Calculated properties

When O vacancy in a-InGaZnO4 (structure 8, 168 atoms per cell, EF = EC, μ = ½E(O2)) is calculated with DD-PBE0 (remark: a learned potential made the glass; not checked against measurements; corrected for the glass's own relaxation), the formation energy at the most stable site (charge +2) is 2.99 eV.